Computed values

1. CoFeMn2Ba2P4 (space group C222): PBEsol+SOC (remark: doubtful: it includes the strain energy of another functional's geometry) BaMnCoP2–BaMnFeP2 mixing energy (I-4m2 endmembers as reference) -57.08 meV atom⁻¹